Computed values

HSE06+SOC predicts that electrons in Ba2In2O5 [Ima2] has a Seebeck coefficient S at T = 900 K and doping concentration 1e+18 cm⁻³ of -477 μV K⁻¹, a Seebeck coefficient S at T = 900 K and doping concentration 1e+19 cm⁻³ of -282 μV K⁻¹ and a Seebeck coefficient S at T = 900 K and doping concentration 1e+20 cm⁻³ of -114 μV K⁻¹.

PBEsol+U predicts that Cs2Pd3USe6 [Fmmm, no. 69] has a total (electronic + ionic) dielectric constant of 13.9.

r2SCAN+SOC gives hole transport in MgZrO3 [R3c, no. 161] (remark: The holes are so heavy that they may hop rather than move in bands, which the calculation assumes) a Seebeck coefficient S at T = 600 K and doping concentration 1e+18 cm⁻³ of 898 μV K⁻¹, a Seebeck coefficient S at T = 600 K and doping concentration 1e+19 cm⁻³ of 700 μV K⁻¹, a Seebeck coefficient S at T = 600 K and doping concentration 1e+20 cm⁻³ of 502 μV K⁻¹ and a Seebeck coefficient S at T = 600 K and doping concentration 1e+21 cm⁻³ of 303 μV K⁻¹.

r2SCAN+U+rVV10 gives MoO2 [R3m, no. 160] (at T = 300 K) a frequency at 50% cumulative lattice thermal conductivity for 100 nm grains of 170 cm-1 and a frequency at 90% cumulative lattice thermal conductivity for 100 nm grains of 307 cm-1.

r2SCAN meta-GGA gives WC-type RuB an a-axis resistivity at 300 K of 5.0 micro-ohm cm and a c-axis resistivity at 300 K of 18 micro-ohm cm.

r2SCAN meta-GGA predicts that Sr3Al3N5 [P-1, no. 2] has an electronic contribution to the dielectric constant of 4.89, a lattice contribution to the permittivity ε_latt of 10.1, an optical refractive index of 2.21, a refractive index anisotropy (Δn) of 0.063, an electronic zero-frequency reflectivity R(0) of 0.142 and an electronic dipole polarizability of 21.7 Å³ per formula unit.

r2SCAN meta-GGA gives SrGd2O4 [Fd-3m, no. 227] a pressure coefficient dω/dp of the highest optical phonon of 5.9 cm-1/GPa, a mode Grüneisen parameter of the highest-frequency phonon of 1.21, a minimum mode Grüneisen parameter for frequencies at or above 50 cm-1 of -1.3 and a B0 of 111 GPa.

r2SCAN meta-GGA predicts that La3Y5O12 [P1] (remark: signs depend on the cell's orientation) has a SHG coefficient d23 of 0.47 pm/V, a SHG coefficient d22 of -0.38 pm/V, a SHG coefficient d11 of -0.32 pm/V, a SHG coefficient d13 of 0.24 pm/V, a SHG coefficient d12 of 0.18 pm/V and a SHG coefficient d14 of 0.07 pm/V.

r2SCAN+SOC predicts that BaLaAuSe2S [Cmcm, no. 63] has an intrinsic thermopower at 900 K with a scattering rate proportional to the density of states of -94 μV K⁻¹.

PBEsol+U predicts that BaEu2PtO5 [P-4b2, no. 117] has an electronic contribution to the dielectric constant of 5.89, a lattice contribution to the permittivity ε_latt of 24.0, an optical refractive index of 2.43, a refractive index anisotropy (Δn) of 0.098, an electronic zero-frequency reflectivity R(0) of 0.173 and an electronic dipole polarizability of 19.0 Å³ per formula unit.

r2SCAN meta-GGA predicts that Na3Sc(BO3)2 [P21/c, no. 14] has a F_vib including zero-point energy at 50 K of 84 meV per atom, a F_vib including zero-point energy at 100 K of 82 meV per atom, a F_vib including zero-point energy at 200 K of 73 meV per atom, a F_vib including zero-point energy at 298 K of 56 meV per atom, a F_vib including zero-point energy at 600 K of -27 meV per atom and a F_vib including zero-point energy at 1000 K of -190 meV per atom.

HSE06+SOC predicts that hole transport in ZnIn2SeS3 [P1, no. 1] has a Seebeck coefficient S at T = 300 K and doping concentration 1e+18 cm⁻³ of 477 μV K⁻¹, a Seebeck coefficient S at T = 300 K and doping concentration 1e+19 cm⁻³ of 286 μV K⁻¹, a Seebeck coefficient S at T = 300 K and doping concentration 1e+20 cm⁻³ of 132 μV K⁻¹ and a Seebeck coefficient S at T = 300 K and doping concentration 1e+21 cm⁻³ of 62 μV K⁻¹.

r2SCAN+SOC gives KCd4As3 [R-3m, no. 166] (remark: The undoped crystal's own electrons and holes change the coefficient by 10 μV/K or more up to 10¹⁹ per cm³ at 300 K, up to 10²⁰ at 600 K and up to 10²⁰ at 900 K, and the second set's often at heavier doping and lower temperature too. Those values, of which some even have their sign reversed, hang on the gap, and on giving electrons and holes the same relaxation time. r2SCAN usually makes a gap too narrow) an undoped conductivity σ along lattice vector a divided by scattering time τ at 300 K of 1.7 ×10¹⁸ per Ω m s, an undoped conductivity σ along lattice vector a divided by scattering time τ at 600 K of 5.3 ×10¹⁸ per Ω m s, an undoped conductivity σ along lattice vector a divided by scattering time τ at 900 K of 9.2 ×10¹⁸ per Ω m s, an undoped electrical conductivity over relaxation time along the c axis at 300 K of 0.14 ×10¹⁸ per Ω m s, an undoped electrical conductivity over relaxation time along the c axis at 600 K of 0.30 ×10¹⁸ per Ω m s and an undoped electrical conductivity over relaxation time along the c axis at 900 K of 0.46 ×10¹⁸ per Ω m s.

r2SCAN+rVV10 gives Cs2Pb2O3 [I213, no. 199] (at T = 300 K) a frequency at 50% cumulative lattice thermal conductivity for 100 nm grains of 24 cm-1 and a frequency at 90% cumulative lattice thermal conductivity for 100 nm grains of 76 cm-1.

r2SCAN meta-GGA predicts that LiScGe2O6 [P21/c, no. 14] has an ωLO,max of 945 cm-1.

r2SCAN+rVV10 predicts that In4AsP3 [P-43m] has an average linear thermal expansion coefficient at 100 K of 1.3 ppm/K, an average linear thermal expansion coefficient at 200 K of 3.8 ppm/K, an average linear thermal expansion coefficient at 300 K of 4.6 ppm/K, an average linear thermal expansion coefficient at 400 K of 5.0 ppm/K, an average linear thermal expansion coefficient at 500 K of 5.2 ppm/K and an average linear thermal expansion coefficient at 700 K of 5.3 ppm/K.